First-principles data

With r²SCAN, we obtain for Ca3Pd4Zn2 (C2/m) an energy width ΔE of the hyperbolic window of 0.00 eV and a mean imaginary part of the interband dielectric function from 800 to 2500 nm of 28.
Calculations on monoclinic C2H8Li2N8O8 (C2/c, monoclinic) with r2SCAN+rVV10 yield an energy above hull (E_hull) of 416 meV per atom, a cohesive energy per atom of 4.10 eV atom⁻¹ and a volumetric mass density of 1.94 g/cm3.
With r²SCAN, we obtain for YPt2Zn3 (Immm) a ρλ along the worst axis of 26.5 ×10⁻¹⁶ Ω m².
Calculations on triclinic C27H29NO6S (P1, triclinic) with r2SCAN+rVV10 yield a main component Vzz of the EFG tensor at N of -11.3 ×10²¹ V/m², an asymmetry parameter of the electric field gradient at N of 0.21, a modulus of the nitrogen nuclear quadrupole coupling e²Qq/h of 5.57 MHz, a highest-frequency N NQR line of 4.47 MHz, a main component Vzz of the EFG tensor at S of -1.68 ×10²¹ V/m² and an asymmetry parameter of the electric field gradient at S of 0.47.
With r2SCAN+rVV10 shifted to the HSE06 gap, we obtain for monoclinic C14H17ClO3S (P21, monoclinic) a refractive index extrapolated to infinite wavelength of 1.68, an optical permittivity ε_opt of 2.84, a refractive index at 589 nm of 1.71, a birefringence Δn at long wavelengths of 0.091, an optical anisotropy Δn (589 nm) of 0.104 and a νd of 36.
Calculations on Ti5Fe4Ru (P4/mmm) with r²SCAN yield a G of 115 GPa, an E-modulus of 293 GPa, a Poisson's ratio of 0.27, a volumetric mass density of 7.17 g/cm3, a modulus of hydrostatic compression of 210 GPa and an AU of 0.42.
With r²SCAN, we obtain for orthorhombic Na3AgS2 (Ibam, orthorhombic) a ΔE(VB1–VB2) of 0.03 eV.
With r2SCAN+rVV10, we obtain for NaBNH5 (Pbca) an electron effective mass of 0.73 m0.
With r2SCAN + spin-orbit coupling, we obtain for monoclinic CsInSe2 (C2/c, monoclinic) a valence-band spin splitting of 0.00 meV, a linear spin-splitting coefficient for holes of 0.00 eV Å, a CB spin splitting of 0.00 meV and a spin-splitting parameter α of the conduction band of 0.00 eV Å.
Calculations on NbPdCu (P-6m2) with r²SCAN yield an intraband plasma frequency of 5.89 eV, a √⟨v_F²⟩ of 4.99 ×10⁵ m/s, a ρ0λ product of 7.65 ×10⁻¹⁶ Ω m², a lowest plasma frequency ωp of 5.68 eV, a largest principal value of ωp of 6.29 eV and a ρλ along the most favorable axis of 6.67 ×10⁻¹⁶ Ω m².
With r²SCAN, we obtain for tetragonal BaCuZnGa2 (I-4m2, tetragonal) a main component Vzz of the EFG tensor at Ba of 0.66 ×10²¹ V/m², an asymmetry parameter of the electric field gradient at Ba of 0.00, a modulus of the barium nuclear quadrupole coupling e²Qq/h of 3.76 MHz, a highest-frequency Ba NQR line of 1.88 MHz, a main component Vzz of the EFG tensor at Cu of 1.54 ×10²¹ V/m² and an asymmetry parameter of the electric field gradient at Cu of 0.00.
Calculations on tetragonal Rb4MnSbCl12 (P4/mmm, tetragonal) with r2SCAN+U+rVV10 yield a size of the spin moment per manganese atom with spin-orbit interaction included of 3.76 Bohr magnetons.
Calculations on TlPb2MnCl8 (P2/m) with HSE yield a magnitude of the largest Mn magnetic moment within atomic spheres of 4.49 Bohr magnetons and a magnitude of the largest Tl magnetic moment within atomic spheres of 0.28 Bohr magnetons.
Calculations on hexagonal Sc2C (P63/mmc, hexagonal) with r²SCAN yield an imaginary part of the interband dielectric function at 3 eV of 9.0 and an imaginary part of the interband dielectric function at 5 eV of 7.6.
Calculations on hexagonal W3MoTe6Se2 (P-6m2, hexagonal) with r2SCAN+rVV10 yield an electron density-of-states effective mass of 0.94 m0, an effective density of states for electrons at room temperature of 2.3e+19 cm^-3, an energy separation to the next conduction band of 0.73 eV, an effective mass of holes of 0.79 m0, an effective hole mass for density of states calculations of 1.3 m0 and a valence band effective density of states Nv at room temperature of 3.6e+19 cm^-3.
With r2SCAN+rVV10, we obtain for triclinic C9H6N6 (P-1, triclinic) an effective hole mass at 11 degrees from the direction perpendicular to the a–c plane of 0.99 m0, a hole eff. mass (21° from [101]) of 2.5 m0 and a hole eff. mass (7° from [10−1]) of 5.6 m0.